DFT results

Task: estimate the r2SCAN with semicore states result for a Zn atom (bonded to 5 O at 1.99 to 2.27 Å) in amorphous In-Zn oxide (In:Zn = 2:1) (defect-free, quenched sample 4) (remark: such values missed their lab check; a learned potential made the glass).
Answer: C_Q (e²qQ/h) of ⁶⁷Zn 14.4 MHz

Task: estimate the r²SCAN result for a Zn atom (bonded to 4 O; 2.58 Å from the defect) at interstitial H (charge -1; as a hydroxyl; nearest metals Zn at 2.3 Å, Zn at 2.3 Å, Ga at 2.4 Å, Zn at 2.4 Å and Zn at 2.6 Å) in amorphous gallium zinc oxide with an atomic Ga:Zn ratio of 1:5 (remark: such values missed their lab check; a learned potential made the glass; it may ionize in a larger cell; metals trap two of the electrons, and in HSE06 such forms are almost never as stable as charge +1).
Answer: C_Q (e²qQ/h) of ⁶⁷Zn 27.0 MHz and EFG tensor asymmetry 0.32

Task: estimate the r²SCAN result for a Zn atom (bonded to 4 O; 3.26 Å from the defect) at interstitial H (charge -1; as H on metal; nearest metals Zn at 1.6 Å, In at 1.9 Å, Zn at 2.2 Å, Zn at 3.1 Å and In at 3.2 Å) in amorphous indium zinc oxide with an atomic In:Zn ratio of 1:5 (remark: such values missed their lab check; a learned potential made the glass; usually not the lowest form at this charge; includes a lasting rearrangement of the glass).
Answer: C_Q (e²qQ/h) of ⁶⁷Zn -19.8 MHz and EFG tensor asymmetry 0.46

Q: What does HSE06 on r2SCAN geometries give for a Zn atom (bonded to 4 O; 3.55 Å from the defect) at an O vacancy with one H 3.4 Å away (charge -1; as H on metal; the missing O was bonded to 4 Zn; the metals nearest to the vacant site are In at 1.8 Å, Zn at 1.9 Å, Zn at 1.9 Å, Zn at 2.7 Å and Zn at 3.1 Å) in amorphous indium zinc oxide with an atomic In:Zn ratio of 1:3 (remark: such values missed their lab check; a learned potential made the glass; it may ionize in a larger cell; metals trap two of the electrons, and in HSE06 such forms are almost never as stable as charge +1)?
A: The C_Q (e²qQ/h) of ⁶⁷Zn is 25.9 MHz.

Q: What does LAK on r2SCAN geometries give for a Zn atom (bonded to 4 O; 2.86 Å from the defect) at an O vacancy (charge 0; the missing O was bonded to 4 Zn; nearest metals Zn at 1.6 Å, Zn at 1.8 Å, Zn at 1.8 Å, Zn at 2.9 Å and Zn at 3.1 Å) in non-crystalline In–Ga–Zn oxide with [In]:[Ga]:[Zn] = 1:3:6 (remark: such values missed their lab check; a learned potential made the glass)?
A: The C_Q (e²qQ/h) of ⁶⁷Zn is 30.5 MHz.

Q: What does r²SCAN give for a Zn atom (bonded to 4 O; 2.38 Å from the defect) at interstitial H (charge -1; as a hydroxyl; nearest metals Zn at 2.4 Å, Zn at 2.4 Å, In at 2.6 Å, In at 2.7 Å and Zn at 2.7 Å) in amorphous indium zinc oxide with an atomic In:Zn ratio of 1:2 (remark: such values missed their lab check; a learned potential made the glass; it may ionize in a larger cell; metals trap two of the electrons, and in HSE06 such forms are almost never as stable as charge +1; includes a lasting rearrangement of the glass)?
A: The C_Q (e²qQ/h) of ⁶⁷Zn is -21.9 MHz and the EFG tensor asymmetry is 0.53.

Q: What does HSE06 on r2SCAN geometries give for a Zn atom (bonded to 4 O and 1 H; to 4 O without the defect; 1.72 Å from the defect) at an O vacancy with one H 2.4 Å away (charge -1; as H on metal; the missing O was bonded to 3 Ga; the metals nearest to the vacant site are Ga at 1.5 Å, Ga at 1.7 Å, Ga at 2.1 Å, Ga at 3.1 Å and Zn at 3.4 Å) in amorphous Ga-Zn oxide (Ga:Zn = 5:1) (remark: such values missed their lab check; a learned potential made the glass; metals trap two of the electrons)?
A: The C_Q (e²qQ/h) of ⁶⁷Zn is 17.6 MHz.

Task: estimate the LAK on r2SCAN geometries result for a Zn atom (bonded to 4 O; 2.99 Å from the defect) at an O vacancy holding one H (charge +1; as H on metal; the missing O was bonded to 2 In and 1 Ga; nearest metals Ga at 1.9 Å, In at 2.3 Å, In at 2.3 Å, Zn at 3.0 Å and In at 3.7 Å) in non-crystalline In–Ga–Zn oxide with [In]:[Ga]:[Zn] = 1:2:1 (remark: such values missed their lab check; a learned potential made the glass).
Answer: C_Q (e²qQ/h) of ⁶⁷Zn -23.3 MHz

Task: estimate the HSE06 on r2SCAN geometries result for a Zn atom (bonded to 5 O; 3.73 Å from the defect) at interstitial H (charge -1; as H on metal; nearest metals Ga at 1.6 Å, Zn at 1.8 Å, Ga at 2.9 Å, Ga at 3.2 Å and In at 3.4 Å) in amorphous In-Ga-Zn oxide (In:Ga:Zn = 3:2:1) (remark: such values missed their lab check; a learned potential made the glass; usually not the lowest form at this charge).
Answer: C_Q (e²qQ/h) of ⁶⁷Zn 22.4 MHz

Task: estimate the r2SCAN with semicore states result for a Zn atom (bonded to 5 O at 1.97 to 2.48 Å) in non-crystalline In–Ga–Zn oxide with [In]:[Ga]:[Zn] = 1:1:4 (non-defective cell, melt-quench realization 6) (remark: such values missed their lab check; a learned potential made the glass).
Answer: C_Q (e²qQ/h) of ⁶⁷Zn -19.3 MHz

Q: What does HSE06 on r2SCAN geometries give for a Zn atom (bonded to 4 O; to 3 O without the defect; 2.59 Å from the defect) at interstitial H (charge +1; as a hydroxyl; nearest metals Ga at 2.4 Å, Ga at 2.4 Å, Zn at 2.5 Å, Zn at 2.6 Å and Zn at 2.9 Å) in amorphous gallium zinc oxide with an atomic Ga:Zn ratio of 1:1 (remark: such values missed their lab check; a learned potential made the glass)?
A: The C_Q (e²qQ/h) of ⁶⁷Zn is 23.9 MHz.

Q: What does HSE06 on r2SCAN geometries give for a Zn atom (bonded to 3 O and 1 H; to 4 O without the defect; 1.65 Å from the defect) at an O vacancy holding one H (charge -1; as H on metal; the missing O was bonded to 2 Ga and 1 Zn; nearest metals Zn at 1.8 Å, Ga at 1.8 Å, Ga at 2.4 Å, Ga at 3.0 Å and Ga at 3.2 Å) in amorphous gallium zinc oxide with an atomic Ga:Zn ratio of 2:1 (remark: such values missed their lab check; a learned potential made the glass; it may ionize in a larger cell; metals trap two of the electrons; the sign means little, as η is near 1)?
A: The C_Q (e²qQ/h) of ⁶⁷Zn is 13.9 MHz.

Q: What does LAK on r2SCAN geometries give for a Zn atom (bonded to 5 O; 3.00 Å from the defect) at interstitial H (charge -1; as H on metal; nearest metals In at 1.8 Å, In at 1.9 Å, Zn at 2.9 Å, Zn at 3.0 Å and Zn at 3.2 Å) in amorphous In-Zn oxide (In:Zn = 1:1) (remark: such values missed their lab check; a learned potential made the glass; usually not the lowest form at this charge)?
A: The C_Q (e²qQ/h) of ⁶⁷Zn is 26.0 MHz.

Task: estimate the LAK on r2SCAN geometries result for a Zn atom (bonded to 4 O; 3.46 Å from the defect) at an O vacancy (charge +2; the missing O was bonded to 2 Ga and 2 Zn; nearest metals Zn at 2.1 Å, Ga at 2.5 Å, Ga at 2.6 Å, Ga at 2.6 Å and Zn at 2.7 Å) in amorphous Ga-Zn oxide (Ga:Zn = 1:2) (remark: such values missed their lab check; a learned potential made the glass).
Answer: C_Q (e²qQ/h) of ⁶⁷Zn 33.0 MHz

Q: What does r2SCAN with semicore states give for a Zn atom (bonded to 5 O at 1.89 to 2.34 Å) in non-crystalline In–Ga–Zn oxide with [In]:[Ga]:[Zn] = 1:4:1 (non-defective cell, melt-quench realization 5) (remark: such values missed their lab check; a learned potential made the glass)?
A: The C_Q (e²qQ/h) of ⁶⁷Zn is -27.0 MHz.

Task: estimate the LAK on r2SCAN geometries result for a Zn atom (bonded to 4 O; 2.83 Å from the defect) at an O vacancy with one H 2.1 Å away (charge -1; as H on metal; the missing O was bonded to 1 Ga and 3 Zn; the metals nearest to the vacant site are Ga at 1.5 Å, Zn at 1.7 Å, Zn at 1.8 Å, Zn at 2.0 Å and Zn at 3.3 Å) in non-crystalline In–Ga–Zn oxide with [In]:[Ga]:[Zn] = 1:1:2 (remark: such values missed their lab check; a learned potential made the glass; it may ionize in a larger cell; metals trap two of the electrons, and in HSE06 such forms are almost never as stable as charge +1).
Answer: C_Q (e²qQ/h) of ⁶⁷Zn 21.8 MHz

Q: What does LAK on r2SCAN geometries give for a Zn atom (bonded to 4 O; 3.90 Å from the defect) at interstitial H (charge -1; as a hydroxyl; nearest metals Zn at 2.3 Å, Zn at 2.3 Å, Zn at 2.5 Å, Zn at 2.6 Å and Zn at 2.8 Å) in non-crystalline In–Ga–Zn oxide with [In]:[Ga]:[Zn] = 2:1:3 (remark: such values missed their lab check; a learned potential made the glass; metals trap two of the electrons, and in HSE06 such forms are almost never as stable as charge +1; includes a lasting rearrangement of the glass)?
A: The C_Q (e²qQ/h) of ⁶⁷Zn is 20.9 MHz.

Task: estimate the LAK on r2SCAN geometries result for a Zn atom (bonded to 4 O; 3.45 Å from the defect) at interstitial H (charge -1; as H on metal; nearest metals Ga at 1.6 Å, Zn at 1.8 Å, Ga at 3.1 Å, In at 3.2 Å and Ga at 3.3 Å) in amorphous In-Ga-Zn oxide (In:Ga:Zn = 1:3:2) (remark: such values missed their lab check; a learned potential made the glass; usually not the lowest form at this charge).
Answer: C_Q (e²qQ/h) of ⁶⁷Zn -21.5 MHz

Q: What does r²SCAN give for a Zn atom (bonded to 4 O; 2.63 Å from the defect) at an O vacancy holding one H (charge -1; as H on metal; the missing O was bonded to 1 In and 2 Ga; nearest metals Ga at 1.7 Å, Ga at 1.8 Å, In at 2.4 Å, Zn at 2.8 Å and Zn at 3.2 Å) in InGaZnO4 in the amorphous state (remark: such values missed their lab check; a learned potential made the glass; metals trap two of the electrons, and in HSE06 such forms are almost never as stable as charge +1; the sign means little, as η is near 1)?
A: The C_Q (e²qQ/h) of ⁶⁷Zn is -27.9 MHz and the EFG tensor asymmetry is 0.91.

Q: What does r²SCAN give for a Zn atom (neighbours O at 1.90, 1.98 and 2.12 Å; H at 1.75 Å; nearest metal In at 3.04 Å; 1.75 Å from the defect) at interstitial H (charge -1; as H on metal; nearest metals Zn at 1.8 Å, In at 1.8 Å, Zn at 3.2 Å, Ga at 3.4 Å and Ga at 3.7 Å) in non-crystalline In–Ga–Zn oxide with [In]:[Ga]:[Zn] = 4:1:1 (remark: such values missed their lab check; a learned potential made the glass; usually not the lowest form at this charge; includes a lasting rearrangement of the glass)?
A: The C_Q (e²qQ/h) of ⁶⁷Zn is -29.2 MHz and the EFG tensor asymmetry is 0.71.